DFT results

We ran r²SCAN on r²SCAN+rVV10 geometries on a surface Zn atom (bonded to F, and to C of the adsorbate; 0.4 Å above the adsorbate-free surface's top heavy atom) beside reacted GaMe3 (split into C2H6Ga (on F and O) and CH3 (on Zn)) on fluorinated w-ZnO(10-10), 11.9 F nm⁻² (areal coverage of 0.75 per square nanometer) (remark: the surface is metastable, as it has a lower form; other products may be lower) and found that its Bader charge of Zn (ground state) is 1.05 e and its Bader charge of Zn (with the core hole, counting its charge) is 1.65 e.